Computed values

formula  space group  method  remark  result
SnZnCuCrVMg  R-3m  r2SCAN  -  maximum magnetic moment on an individual atom 2.42 μB; spontaneous magnetization 0.00 T; unsigned degree of spin polarisation at E<sub>F</sub> 0.00 %
PdFe<sub>4</sub>Mn<sub>3</sub>  P4mm  r2SCAN  -  maximum magnetic moment on an individual atom 3.80 μB; spontaneous magnetization 0.00 T; unsigned degree of spin polarisation at E<sub>F</sub> 0.00 %; energy of the lowest non-ferromagnetic order relative to the ferromagnetic state -34 meV per magnetic atom
Mo5Se8  R3m  r2SCAN+rVV10  the magnetic order is undecided  maximum magnetic moment on an individual atom 0.62 μB; spontaneous magnetization 0.03 T; unsigned degree of spin polarisation at E<sub>F</sub> 12 %; energy of the lowest non-ferromagnetic order relative to the ferromagnetic state 3.4 meV per magnetic atom
VNi2Sn2  P21/c  r2SCAN  -  maximum magnetic moment on an individual atom 2.05 μB; spontaneous magnetization 0.00 T; unsigned degree of spin polarisation at E<sub>F</sub> 0.00 %; energy of the lowest non-ferromagnetic order relative to the ferromagnetic state -25 meV per magnetic atom
szmikite (MnSO<sub>4</sub>·H<sub>2</sub>O)  -  r2SCAN+U  -  maximum magnetic moment on an individual atom 4.25 μB; spontaneous magnetization 0.00 T; energy of the lowest non-ferromagnetic order relative to the ferromagnetic state -6 meV per magnetic atom
InMn  P4/mmm  r2SCAN  -  maximum magnetic moment on an individual atom 3.84 μB; spontaneous magnetization 0.00 T; unsigned degree of spin polarisation at E<sub>F</sub> 0.00 %; energy of the lowest non-ferromagnetic order relative to the ferromagnetic state -76.6 meV per magnetic atom
Na<sub>12</sub>Co<sub>4</sub>O<sub>25</sub>C<sub>8</sub>Cl<sub>3</sub>  P-1  r2SCAN+U  the magnetic order is undecided  maximum magnetic moment on an individual atom 2.64 μB; spontaneous magnetization 0.09 T; energy of the lowest non-ferromagnetic order relative to the ferromagnetic state -3 meV per magnetic atom
Cr<sub>4</sub>ScLuSi<sub>4</sub>  P4/mmm  r2SCAN  -  maximum magnetic moment on an individual atom 2.69 μB; spontaneous magnetization 0.00 T; unsigned degree of spin polarisation at E<sub>F</sub> 0.00 %; energy of the lowest non-ferromagnetic order relative to the ferromagnetic state -360 meV per magnetic atom
Mn<sub>2</sub>CoO<sub>5</sub>  P-1  r2SCAN+U  -  maximum magnetic moment on an individual atom 2.59 μB; spontaneous magnetization 0.43 T; energy of the lowest non-ferromagnetic order relative to the ferromagnetic state -42 meV per magnetic atom
Co<sub>2</sub>Mn<sub>9</sub>Ho<sub>3</sub>B<sub>4</sub>  P6/mmm  r2SCAN  4f moments left out  maximum magnetic moment on an individual atom 2.88 μB; spontaneous magnetization 1.28 T; unsigned degree of spin polarisation at E<sub>F</sub> 48 %; energy of the lowest non-ferromagnetic order relative to the ferromagnetic state 48 meV per magnetic atom
TiLaBaS<sub>4</sub>  P4/nmm  HSE06  -  maximum magnetic moment on an individual atom 0.75 μB; spontaneous magnetization 0.00 T; energy of the lowest non-ferromagnetic order relative to the ferromagnetic state -20 meV per magnetic atom
CoPd5Pb2Bi2Se4  Cm  r2SCAN  the magnetic order is undecided  maximum magnetic moment on an individual atom 1.44 μB; spontaneous magnetization 0.00 T; unsigned degree of spin polarisation at E<sub>F</sub> 0.00 %; energy of the lowest non-ferromagnetic order relative to the ferromagnetic state -0.9 meV per magnetic atom
Cu<sub>4</sub>Ti<sub>3</sub>Ca<sub>3</sub>  P4/mmm  r2SCAN  -  maximum magnetic moment on an individual atom 1.19 μB; spontaneous magnetization 0.00 T; unsigned degree of spin polarisation at E<sub>F</sub> 0.00 %; energy of the lowest non-ferromagnetic order relative to the ferromagnetic state -89 meV per magnetic atom
FeCoCsO<sub>4</sub>  Cm  HSE06  -  maximum magnetic moment on an individual atom 3.59 μB; spontaneous magnetization 0.00 T
MoW<sub>2</sub>O<sub>7</sub>  P-1  r2SCAN+U+rVV10  -  maximum magnetic moment on an individual atom 1.73 μB; spontaneous magnetization 0.40 T; energy of the lowest non-ferromagnetic order relative to the ferromagnetic state 7 meV per magnetic atom
Ni<sub>11</sub>Co<sub>4</sub>La<sub>3</sub>  Cmmm  r2SCAN  -  maximum magnetic moment on an individual atom 1.87 μB; spontaneous magnetization 0.47 T; unsigned degree of spin polarisation at E<sub>F</sub> 53 %; energy of the lowest non-ferromagnetic order relative to the ferromagnetic state 15 meV per magnetic atom
Ni<sub>7</sub>B  Cmcm  r2SCAN  -  maximum magnetic moment on an individual atom 0.71 μB; spontaneous magnetization 0.51 T; unsigned degree of spin polarisation at E<sub>F</sub> 64 %; energy of the lowest non-ferromagnetic order relative to the ferromagnetic state 25 meV per magnetic atom
NiCsO<sub>2</sub>  C2/m  r2SCAN  the magnetic order is undecided  maximum magnetic moment on an individual atom 0.67 μB; spontaneous magnetization 0.00 T; energy of the lowest non-ferromagnetic order relative to the ferromagnetic state -1 meV per magnetic atom
BiGdO<sub>3</sub>  P6<sub>3</sub>cm  r2SCAN  the magnetic order is undecided  maximum magnetic moment on an individual atom 6.89 μB; spontaneous magnetization 0.33 T; energy of the lowest non-ferromagnetic order relative to the ferromagnetic state -2 meV per magnetic atom
AlMn<sub>3</sub>As<sub>3</sub>  P4<sub>2</sub>/mnm  r2SCAN+rVV10  -  maximum magnetic moment on an individual atom 4.01 μB; spontaneous magnetization 0.00 T; energy of the lowest non-ferromagnetic order relative to the ferromagnetic state -410 meV per magnetic atom
V<sub>4</sub>CoNi<sub>3</sub>Te<sub>8</sub>  Pm  r2SCAN+rVV10  the magnetic order is undecided  maximum magnetic moment on an individual atom 1.57 μB; spontaneous magnetization 0.00 T; unsigned degree of spin polarisation at E<sub>F</sub> 0.00 %
In<sub>2</sub>NiGeO<sub>6</sub>  R3  r2SCAN+U  -  maximum magnetic moment on an individual atom 1.71 μB; spontaneous magnetization 0.00 T; energy of the lowest non-ferromagnetic order relative to the ferromagnetic state -1 meV per magnetic atom
LaCr2As2  I4/mmm  r2SCAN+rVV10  -  maximum magnetic moment on an individual atom 3.16 μB; spontaneous magnetization 0.00 T; unsigned degree of spin polarisation at E<sub>F</sub> 0.00 %; energy of the lowest non-ferromagnetic order relative to the ferromagnetic state -352.8 meV per magnetic atom
RhSr<sub>2</sub>O<sub>5</sub>  Pnma  r2SCAN  -  maximum magnetic moment on an individual atom 1.15 μB; spontaneous magnetization 0.00 T; energy of the lowest non-ferromagnetic order relative to the ferromagnetic state -15 meV per magnetic atom